formula  space group  method  remark  result
Y₆PdSe₅  C2/m, no. 12  r²SCAN  -  E_f -1.85 eV atom⁻¹
Ti₂PdSn  I4/mmm, no. 139  r²SCAN  -  principal component of the electric field gradient at the titanium site 1.13 ×10²¹ V/m²; EFG asymmetry parameter η at the Ti site 0.00; absolute value of the nuclear quadrupole coupling constant of titanium 6.76 MHz; max. NQR freq. (Ti) 1.45 MHz; principal component of the electric field gradient at the palladium site -9.11 ×10²¹ V/m²; EFG asymmetry parameter η at the Pd site 0.00
Fe₂CoRhP₂  Pmc2₁, no. 26  r²SCAN  -  DOS(EF) 0.48 per eV per atom
Y₄RuCu₂In  R3̄m, no. 166  r²SCAN  -  real part of the dielectric function at 633 nm 1.2; imaginary dielectric function ε2(633 nm) 14
BaErAgSe3  Cmcm  r²SCAN+rVV10  4f levels left out  E_hull 0.0 meV/atom; ρ_calc 6.84 g/cm³
Fr₃CmSb₂O₆  P3̄m1, no. 164  r²SCAN shifted to the HSE06 gap  -  refractive index extrapolated to infinite wavelength 1.94; electronic dielectric constant 3.75; n at 589 nm 2.00; optical anisotropy Δn in the long-wavelength limit 0.072; birefringence at 589 nm 0.085; Abbe no. 21
K₃BaCe₂O₆  C2/m, no. 12  r²SCAN+U  -  saturation magnetic polarisation Js 0.053 T; Fermi-level spin polarization 100 %
AcCuIrO₅  P1̄, no. 2  r²SCAN  -  nearest-neighbour bond length d(Cu–O) 1.84 Å; nearest-neighbour bond length d(Ir–O) 1.91 Å; nearest-neighbour bond length d(Ac–O) 2.54 Å
MgCo4O8  C2/m  HSE06  -  calculated minimum direct band gap 2.57 eV
Nb₂RhPt₉  P4/mmm, no. 123  r²SCAN  -  magnitude of the Rh spin magnetic moment with spin-orbit coupling 0.58 μ_B
Pb₃S₂Cl₂  C2/m, no. 12  r²SCAN shifted to the HSE06 gap+SOC  -  refractive index extrapolated to infinite wavelength 2.50; electronic dielectric constant 6.26; n at 589 nm 2.86; optical anisotropy Δn in the long-wavelength limit 0.400; birefringence at 589 nm 0.728; threshold energy for direct absorption of 1 per micrometer 2.12 eV
filled skutterudite NdRu₄Sb₁₂  -  r²SCAN  -  plasma frequency ωp 1.84 eV; root-mean-square Fermi velocity 2.34 ×10⁵ m/s; ρλ 38.6 ×10⁻¹⁶ Ω m²
MnCu₃  I4/mmm, no. 139  r²SCAN  -  relative change in magnetic moment per unit volumetric strain, (dM/M)/(dV/V) 0.28; bulk modulus (K) 141 GPa
Ni₆BAs₂  P6̄2m, no. 189  r²SCAN  -  reflectance at a wavelength of 450 nm 54 %; reflectance at a wavelength of 550 nm 57 %; reflectance at a wavelength of 633 nm 60 %; reflectance at a wavelength of 650 nm 59 %
C₃₂H₂₂Cd₂N₆O₁₄  P1̄, no. 2  r²SCAN+rVV10  -  density of states effective mass for electrons 15 m_e; NC (300 K) 1.5e+21 cm^-3; ΔE to next CB 0.10 eV; hole effective mass 15 m_e; in-plane hole effective mass m*h,∥ 9.9 m_e; m*_DOS,h 15 m_e
Cs₂CeAg₂Se₄  C2/m, no. 12  r²SCAN+rVV10  -  cesium 5p occupation number per atom 6.0; mean energy of the filled cesium 5p states measured from the valence band edge -8.62 eV; silver 4d occupation number per atom 9.8; mean energy of the filled silver 4d states measured from the valence band edge -3.70 eV; cerium 5d occupation number per atom 2.1; cerium 4f occupation number per atom 1.1